Calculated properties

C13H10N4O5 (C2), -3% biaxial strain in the (010) plane by HSE06+D3 => longest center-to-vertex distance in the C coordination polyhedron 1.451 angstrom, (010) out-of-plane strain 2.747 %
MeCN (C₂H₃N) (P2₁/c), at 6 GPa by r2SCAN+D3(BJ) => longest center-to-vertex distance in the C coordination polyhedron 1.152 angstrom, ΔV/V -21.64 %
C20H10N2 (P-1), at 2 GPa by r2SCAN+D3(BJ) => longest center-to-vertex distance in the C coordination polyhedron 1.443 angstrom, ΔV/V -10.21 %
C₄H₈N₁₀O₈ (P-1), at 2 GPa by r2SCAN+D3(BJ) => longest center-to-vertex distance in the C coordination polyhedron 1.441 angstrom, ΔV/V -7.841 %
C20H14N2 (P-1), at 2 GPa by HSE06+D3 => longest center-to-vertex distance in the C coordination polyhedron 1.426 angstrom, ΔV/V -9.923 %
UVC2 (Pnma), +2.25% uniaxial strain along [001] by r2SCAN => longest center-to-vertex distance in the C coordination polyhedron 2.447 angstrom, average strain perpendicular to the loading direction -0.654 %
C2H2Cl4 (P21/c), at 0.5 GPa by r2SCAN+D3(BJ) => longest center-to-vertex distance in the C coordination polyhedron 1.088 angstrom, ΔV/V -4.405 %
C₆H₁₆O₄P₂ (P-1), at 2 GPa by HSE06+D3 => longest center-to-vertex distance in the C coordination polyhedron 1.095 angstrom, ΔV/V -9.594 %
C₁₀H₁₆N₂O₂ (P-1), at 0.5 GPa by r2SCAN+D3(BJ) => longest center-to-vertex distance in the C coordination polyhedron 1.397 angstrom, ΔV/V -3.259 %
C₁₆H₁₅ (P-1), at 0.5 GPa by r2SCAN+D3(BJ) => longest center-to-vertex distance in the C coordination polyhedron 1.496 angstrom, ΔV/V -3.965 %
C₁₆H₂₈CuN₂O₂ (C2/c), -2.25% biaxial strain in the (100) plane by HSE06+D3 => longest center-to-vertex distance in the C coordination polyhedron 1.504 angstrom
V₃PbC (Cmcm), at 4 GPa by r2SCAN => longest center-to-vertex distance in the C coordination polyhedron 2.012 angstrom, ΔV/V -2.832 %
Si₃C₂Ge (Cm), +1.5% biaxial strain in the (001) plane by PBEsol => longest center-to-vertex distance in the C coordination polyhedron 2.053 angstrom, (001) out-of-plane strain -1.107 %
C₈H₇ClO₂Ru (P-1), at 4 GPa by HSE06+D3 => longest center-to-vertex distance in the C coordination polyhedron 1.474 angstrom, ΔV/V -19.53 %
C₂H₉N₁₁O₈ (C2/c) by r2SCAN+D3(BJ) => longest center-to-vertex distance in the C coordination polyhedron 1.370 angstrom
C8H22N2O20 (P-1), at 4.5 GPa by rVV10 => longest center-to-vertex distance in the C coordination polyhedron 1.293 angstrom, ΔV/V -15.34 %
C2N4O4Te3 (C2/c), at 3 GPa by HSE06+D3 => longest center-to-vertex distance in the C coordination polyhedron 1.420 angstrom, ΔV/V -17.78 %
C₈O₄Se₂ (Pnnm), at 0.5 GPa by r2SCAN+D3(BJ) => longest center-to-vertex distance in the C coordination polyhedron 1.497 angstrom, ΔV/V -3.337 %
C2I4O2Pt2 (C2/c), at 2 GPa by HSE06+D3 => longest center-to-vertex distance in the C coordination polyhedron 1.137 angstrom, ΔV/V -15.94 %
Gd₂B₃C₂ (Cmmm), -0.75% uniaxial strain along [001] by PBEsol => longest center-to-vertex distance in the C coordination polyhedron 1.534 angstrom, average strain perpendicular to the loading direction 0.177 %
carbon ditelluride (CTe₂) (Pbcn), at 0.5 GPa by r2SCAN+D3(BJ) => longest center-to-vertex distance in the C coordination polyhedron 1.904 angstrom, ΔV/V -5.992 %
C4H12Si (Pnma), at 6 GPa by HSE06+D3 => longest center-to-vertex distance in the C coordination polyhedron 1.086 angstrom, ΔV/V -26.59 %
C20H12N4NiS8 (P-1) by rVV10 => longest center-to-vertex distance in the C coordination polyhedron 1.503 angstrom
C₇H₁₃ClN₂O₅ (P2₁/c), +3.6% shear strain between [001] and [010] by rVV10 (remark: doubtful: the cell may not be fully relaxed) => longest center-to-vertex distance in the C coordination polyhedron 1.160 angstrom
Ti₂TaMoC₃ (P-1), +1% biaxial strain in the (010) plane by r2SCAN => longest center-to-vertex distance in the C coordination polyhedron 2.248 angstrom, (010) out-of-plane strain -0.661 %
GeSiCSn (I212121), -1% uniaxial strain along [010] by HSE06 => longest center-to-vertex distance in the C coordination polyhedron 1.931 angstrom, average strain perpendicular to the loading direction 0.291 %
C₂₀H₂₀S₂ (P-1), at 1 GPa by HSE06+D3 => longest center-to-vertex distance in the C coordination polyhedron 1.498 angstrom, ΔV/V -7.685 %
C₁₃H₁₀N₄Te₅ (C2), -1.5% biaxial strain in the (010) plane by HSE06+D3 => longest center-to-vertex distance in the C coordination polyhedron 1.414 angstrom
C8H14O4 (P1), +1% biaxial strain in the (010) plane by rVV10 => longest center-to-vertex distance in the C coordination polyhedron 1.542 angstrom, (010) out-of-plane strain -1.340 %
C2H6Zn (P21/c), at 8 GPa by HSE06+D3 => longest center-to-vertex distance in the C coordination polyhedron 1.089 angstrom, ΔV/V -30.66 %
carbon dioxide (CO₂) (Pbcn), at 1 GPa by HSE06+D3 => longest center-to-vertex distance in the C coordination polyhedron 1.161 angstrom, ΔV/V -9.150 %
C₇H₁₂Cl₆N₆O₆ (C2) by r2SCAN+D3(BJ) => longest center-to-vertex distance in the C coordination polyhedron 1.789 angstrom